Calculated properties

TaNbO4F2 (Pnma), start: r²SCAN
functional: GW (G₀W₀@r²SCAN)
theoretical electronic band gap: 4.54 eV

Pd5AuGe (P4/mmm)
functional: DFT-r2SCAN
cell volume per atom: 15.9 Å^3/atom

AgZnGaTe3 (Cm), (010) surface
functional: r²SCAN+rVV10
surface energy: 0.38 J/m²

KSrPaZrO6 (P2_1)
functional: DFT-HSE06
theoretical smallest direct band-gap energy Eg,dir: 5.41 eV
theoretical band gap with SOC: 5.11 eV

K2AgNbS4 (Fddd)
functional: DFT-HSE06
theoretical smallest direct band-gap energy Eg,dir: 3.07 eV

Ti2MnFe3Si2 (R3m)
functional: DFT-r2SCAN
density: 6.82 g/cm^3
signed distance to the hull of all other phases (positive above): 57 meV per atom
atomization energy per atom: 4.95 eV/atom
DOS(EF): 0.51 per eV per atom

L21 Ru2MnSn
functional: DFT-r2SCAN
K0: 204 GPa

Mn2AlO6 (Cmmm)
functional: DFT-r2SCAN
formation energy per atom: -2.17 eV/atom